Simulation summary

According to BEEF-vdW, Br replacing Te in AuIr2Te4 [Fd-3m] (on 1 of 32 sublattice sites) (remark: doubtful: it includes the strain energy of another functional's geometry) has a substitution energy of 0.34 eV.
According to PBEsol, Ga2Mg6Mn [P-62m] (remark: not the ground state; without LO-TO splitting) has a highest zone-center phonon of 259 cm-1.
According to r2SCAN, a neutral Pd-on-La antisite defect (12-fold site) in Ge2La2Pd5 [P4/mmm] (simulation box of 36 atoms) has a mean outward shift of the defect site's first shell of neighbours of -0.122 Å and a largest shift of a host atom of 0.158 Å.
At the r²SCAN+D3(BJ) level, Hg replacing Ga (site 3 of 5) in Ga5In3Se7Te [P3m1] (on 1 of 15 sublattice sites) shows a calculated gap between filled and empty levels of 0.000 eV.
According to r²SCAN+D3(BJ)-ATM, B replacing Ge in LiNbO3-type GeO3Zn (on 1 of 8 sublattice sites) has a substitution energy of 1.06 eV.
According to r2SCAN, Ti4Zn [I4/mmm] has a lattice constant a of 2.910 Å and a lattice constant c of 19.58 Å.
At the PBEsol level, the (100) facet of AgAu6In2 [P42/mnm] (d_slab = 17.8 Å) shows a surface energy of 1.10 J/m2.
At the PBEsol level, a neutral Al-on-Nb antisite defect (next to 1 Al, 8 Co and 5 Nb) in AlCoNbRu [P4mm] (pure-element reservoirs, 48-atom supercell) (remark: not the ground state) shows a formation energy of -0.99 eV.
According to r²SCAN+rVV10, a neutral Ga interstitial in In5GaSe4S2 [P3m1] (36-atom cell, from the pure elements) has a formation energy of 1.84 eV.
At the HSE03 level, a nanosheet of S4Se2Sn3 shows a calculated band gap of 1.88 eV.
According to LDA, the (100) facet of Mg2Rh2Si [P4/mbm] (d_slab = 6.1 Å) (remark: doubtful: it includes the strain energy of another functional's geometry) has a surface energy of 2.07 J/m2.
At the HSE06 level, the (10-10) surface of SrCa2O3 [P-3m1] (6.0 Å film) shows a mean distance to the nearest neighbour of 2.202 Å, a distance between the film's outermost nuclei of 4.681 Å and a shortest distance between two atoms of 2.134 Å.
At the LDA level, a (010) surface slab of Ag5Au6Sn (approximately 9 Å in thickness, {11-20}-oriented with respect to the parent hexagonal axes) shows a density of states within about 0.2 eV of the Fermi level of 0.323 states/eV per atom.
According to PBEsol+DMFT, the (10-10) surface of Ni5Si [P-62m] (3.7 Å film) has a largest lasting moment of a d shell in the paramagnet of 0.384 μB, a largest instantaneous moment of a d shell of 1.011 μB and a mass enhancement of the quasiparticles of 2.593.
According to PBEsol, the (001) facet of GeO4Ti [P21/c] (d_slab = 4.9 Å) has a surface energy of 1.09 J/m2.
According to HSEsol, Bi replacing Te in HfPtSe2Te2 [P-3m1] (on 1 of 8 sublattice sites) has a density of states within about 0.4 eV of the Fermi level of 0.173 states/eV per atom.
At the r2SCAN level, AuBe12 [I4/mmm] shows a lattice constant a of 7.317 Å and a lattice constant c of 4.268 Å.
According to vdW-DF-cx, the (010) surface of Sc3Cu [Pnma] (13.0 Å film) has a work function of 2.41 eV.
At the LDA level, a neutral Te-on-Y antisite (next to 3 In, 2 Te and 10 Y) in Y10In3Te3 [P-62m] (32-atom cell, from the pure elements) (remark: doubtful: it includes the strain energy of another functional's geometry) shows a formation energy of 0.57 eV.
At the PET-OMat-S (machine-learned potential) level, Ba2Cl6Sr [Immm] shows a shear modulus (Hill average) of 11.57 GPa, a Young's modulus (Hill average) of 30.73 GPa, a Poisson's ratio (Hill average) of 0.328, a longitudinal speed of sound in a polycrystal of 3.710 km/s, a transverse speed of sound in a polycrystal of 1.877 km/s and an elastic Debye temperature of 196.7 K.
According to PBEsol, the (001) facet of Ca2CdSb2 [Pnma] (d_slab = 8.7 Å) has an electron affinity of 2.93 eV.
At the MN15-L level, MoTi [Pm-3m] shows a density of states within about 0.4 eV of the Fermi level of 1.439 states/eV per atom.
At the M05-2X level, Au substituting for Ga in α-AgGaO2 [R-3m] (1 in 7) shows a calculated widest gap near the Fermi level of 5.255 eV, a calculated gap between filled and empty levels of 5.255 eV, a net spin moment of the cell of 2 μB and a largest spin moment on one atom of 0.959 μB. In the lab, undoped AgGaO2 (α, delafossite, R-3m) shows a band gap of 2.38 eV.
According to r²SCAN+SOC, As2SSe2 [R-3m] has a calculated band gap of 0.63 eV. Experimentally, As2SSe2 (amorphous) has an optical gap of 1.94 eV.